Simulation summary

m-hafnium oxide, Os<sub>Hf</sub>, net magnetization 0 μB (q = -2), 1 μB (q = -3) by r2SCAN meta-GGA (remark: one charge is never the lowest (negative U)) -> offset ΔQ of the potential energy curve minima for charge states -2 and -3 17.87 amu^½ Å, maximum ionic displacement between the -2 and -3 charge states 1.23 angstrom